| Compound | Space group | Case | Functional | Remark | Result |
|---|---|---|---|---|---|
| monoclinic HfO2 | P21/c | C on O's site, on the O site with 3 Hf neighbours at a mean 2.08 Å, net spin 0 μB at charge +4 and 1 μB at charge +3, in a metastable form at charge +3 | DD-r2SCAN | it has rearranged away from the named sites; the host also self-traps holes; such values missed their lab check | vertical optical emission energy, defect to valence band, charge +3 before capture 1.73 eV; vertical hole photoionization energy of the defect in charge state +4 4.56 eV |
| diamond cubic Si | - | substitutional gold next to the fluorine interstitial, spin magnetic moments of 2 and 1 μB in charge states 0 and -1, respectively | HISS | it has rearranged away from the named sites; the spin is unsure; such values missed their lab check | vertical emission energy for radiative electron capture at charge state 0 0.14 eV; E_abs for electron photoemission to the conduction band from q = -1 (vertical) 0.61 eV; vertical optical emission energy, defect to valence band, charge -1 before capture 0.82 eV; vertical hole photoionization energy of the defect in charge state 0 1.28 eV |